PBEsol predicts that the (110) surface of VMnCoSi in F-43m (5.9 Å film) has an average DOS within approximately ±0.2 eV of the Fermi level of 0.874 states/eV per atom, a spin polarisation near the Fermi level of -9.26 % and a largest atomic spin magnetic moment of 0.637 μB.